DFT results

optB88-vdW gives the (101) surface plane of PdAuAl4 in No. 123 (d_slab = 10.3 Å) a calculated band-gap energy of 0.00 eV.
HSE gives the (110) surface plane of Mg3HfAu4 in No. 123 (d_slab = 9.1 Å) a calculated band-gap energy of 0.00 eV.
r²SCAN predicts that Y6Ru8BiSb in No. 10 has a calculated band-gap energy of 0.00 eV.
MN12-SX gives T-yttrium orthotantalate in No. 88 a calculated band-gap energy of 6.25 eV. When YTaO4 (phase not stated) is measured, the optical gap is 5.0 eV (luminescence excitation spectrum).
HSE gives the (11-20) surface plane of KIrS2 in No. 160 (d_slab = 16.6 Å) a calculated band-gap energy of 1.39 eV.
HSE12s predicts that Y6AsSe5 in C2/m has a calculated band-gap energy of 0.00 eV.
HSE gives NbW3Mo2 in No. 123 a calculated band-gap energy of 0.00 eV.
HISS gives a (010) film of Ca2AlSi (about 11 Å thick (on the ordered crystal's own axes), with Zr for the outermost Ca) a calculated band-gap energy of 0.00 eV.
HSEsol gives the (100) surface plane of MgNb2Ir2 in No. 127 (d_slab = 15.3 Å) a calculated band-gap energy of 0.00 eV.
r²SCAN gives the (11-20) surface plane of MAX-phase V2CGe (d_slab = 5.9 Å) a calculated band-gap energy of 0.00 eV. Experimentally, bulk V2CGe (MAX phase, P63/mmc) has a band gap of 0 eV (a metal, no gap).
GGA-PBEsol predicts that the (001) surface plane of Ag2TeO3 (silver(I) tellurite) in No. 14 (d_slab = 7.2 Å) has a calculated band-gap energy of 1.16 eV.
PBEsol+DMFT predicts that Co4Ni6CuRu in I4/mmm has a calculated band-gap energy of 0.00 eV.